Simulation summary

When an O atom (bonded to 1 In, 1 Ga and 1 Zn; 3.69 Å from the defect) at interstitial H (charge -1; as a hydroxyl; nearest metals Ga at 2.4 Å, Zn at 2.5 Å, Ga at 2.7 Å, In at 2.9 Å and Zn at 3.0 Å) in amorphous InGaZnO<sub>4</sub> with a low mass density of 5.53 g cm⁻³ is calculated with DFT (r2SCAN) (remark: not checked against measurements; a learned potential made the glass; metals trap two of the electrons, and in HSE06 such forms are almost never as stable as charge +1; includes a lasting rearrangement of the glass; without the cell's charged background, about 0.2 eV higher per unit of positive charge; with the core hole its sign may differ), the initial-state O 1s binding-energy shift (relative to its element's mean in the defect-free film) is -0.56 eV and the initial-state O 1s binding-energy shift (relative to the same atom without the defect) is -0.08 eV.
When the reaction NH2(surface) + 1/2 Cl2(g) → Cl(surface) + 1/2 N2(g) + H2(g) on rearranged form of α-cristobalite SiO2(101) with NH2, after replacing 0.6 NH2 per nm² by Cl (1.63 nm² cell) is calculated with rev-vdW-DF2//r²SCAN+rVV10 (remark: not checked against measurements; the surface is metastable, as it has a lower form), the mean reaction energy (from zero up to this coverage) is -0.25 eV.
When the reaction Si-H* + Hf(NEtMe)4 → Si-NEtMe* + HfH(NEtMe)3 (ligand's swap with surface hydrogen) on Si(100)-(2×1), with one H on each dimer atom (1.18 nm² cell) is calculated with HSE06-D3(BJ)//r²SCAN+rVV10 (remark: not checked against measurements), the overall barrier (largest rise from any state to a later one, desorption included) is 1.34 eV.
We ran RPBE//rev-vdW-DF2 on the reaction CO* → C* + O* on Ru(0001) (remark: not checked against measurements) and found that its reaction energy (each species adsorbed separately) is 0.21 eV.